[r²SCAN on r²SCAN+rVV10 geometries] NH2/H-terminated Si(100)-(2×1) (one of each per dimer, all NH2 on the same side of the dimer row), Si atom (in SiH3; bonded to 3 H, and to Si of the surface) of reacted Si2H6 (split into H5NSi (with NH2 from the slab, with no bond to the surface) and SiH3 (on Si)), coverage 0.85 per nm² (remark: other products may be lower): atoms-in-molecules (AIM) charge on Si in the ground state = 1.97 e, final-state partial charge on Si from Bader analysis, including the charge of the core hole = 0.85 e, Bader electrons gained by the adsorbate upon core-hole creation (overestimates the charge transfer) = 0.88
[r²SCAN on r²SCAN+rVV10 geometries] clean TiN(100) surface, Si atom (bonded to 2 C and 2 Cl, and to N of the surface) of intact adsorbed SiMe2Cl2, coverage 0.86 per nm² (remark: partly dissociated, with a bond stretched by over 18%; at best metastable, as a reacted form is lower): atoms-in-molecules (AIM) charge on Si in the ground state = 2.77 e, final-state partial charge on Si from Bader analysis, including the charge of the core hole = 1.92 e, Bader electrons gained by the adsorbate upon core-hole creation (overestimates the charge transfer) = 0.73
[r²SCAN on r²SCAN+rVV10 geometries] pristine (0001) facet of β-phase Si3N4, surface Si atom (bonded to 3 N and H; 0.4 Å below the adsorbate-free surface's top heavy atom) beside intact adsorbed B2H6, coverage 0.67 per nm² (remark: the surface is metastable, as it has a lower form; at best metastable, as a reacted form is lower): atoms-in-molecules (AIM) charge on Si in the ground state = 2.97 e, final-state partial charge on Si from Bader analysis, including the charge of the core hole = 2.74 e
[r2SCAN] hexagonal VN in #187, Si substituting for N (Si_N): partial charge on silicon from Bader analysis = -0.23 e, local magnetic moment on Si = 0 Bohr magnetons, relaxation volume ΔV_rel = 11.2 Å^3, closest Si-V contact = 2.19 Å, closest Si-N contact = 2.67 Å
[r²SCAN on r²SCAN+rVV10 geometries] (100)-oriented Si0.5Ge0.5 with a bare surface (tilted dimers, p(2×2) superstructure), surface Si atom (bonded to Si and 2 Ge, and to F of the adsorbate; 0.5 Å below the adsorbate-free surface's top heavy atom; one of 2 alike) beside reacted WF6 (split into F5W (on Ge and Si) and F (on Si)), coverage 0.82 per nm² (remark: one random arrangement of the alloy; other products may be lower; less sure, as electrons probably drifted into a level that the hole pulls down): final-state partial charge on Si from Bader analysis, including the charge of the core hole = 0.21 e
[r²SCAN on r²SCAN+rVV10 geometries] α-quartz SiO2(10-10) with 7.6 vicinal silanols per nm², surface Si atom (bonded to 3 O, and to O of the adsorbate; 1.4 Å below the adsorbate-free surface's top heavy atom) beside reacted atomic O (turned into HO2 (with OH from the slab, on Si)), coverage 0.76 per nm² (remark: other products may be lower): atoms-in-molecules (AIM) charge on Si in the ground state = 3.22 e, final-state partial charge on Si from Bader analysis, including the charge of the core hole = 3.47 e
[r2SCAN] W in Pm-3n, Si migration by the vacancy mechanism, on W's site, paired with a vacancy of W: Bader charge of Si in the lowest-energy configuration = -0.66 e, local magnetic moment on Si in the most stable configuration = 0 Bohr magnetons, relaxation volume Ω_rel of the lowest-energy state = -10.6 Å^3, shortest Si-W distance in the lowest-energy state = 2.72 Å
[r2SCAN] HfZrO4 in #7, Si-La pair (SiHf–LaZr), polar orthorhombic phase, Hf and Zr in alternate (001) planes, charge -1, atom: Si with 4 O at 1.65 to 1.70 Å, part of the defect: QTAIM atomic charge of Si in the ground state = 3.18 e
[r2SCAN] tetragonal IrO2 in #136, Si substituting for O (SiO): partial charge on silicon from Bader analysis = 2.66 e, local magnetic moment on Si = 0 Bohr magnetons, relaxation volume ΔV_rel = 8.2 Å^3, closest Si-O contact = 1.73 Å
[r²SCAN on r²SCAN+rVV10 geometries] bare hexagonal La2O3(0001), Si atom (in SiH3; bonded to 3 H, and to O of the surface) of reacted Si2H6 (split into SiH3 (on O) and SiH3 (on La)), coverage 0.83 per nm² (remark: other products may be lower): atoms-in-molecules (AIM) charge on Si in the ground state = 2.77 e